First-principles data

SCAN predicts that Ni2BiSbAsP in P21 (remark: doubtful: it includes the strain energy of another functional's geometry) has a mixing enthalpy with respect to P21 Ni2BiSbAs2 and P21 Ni2BiSbP2 of 11.34 meV/atom.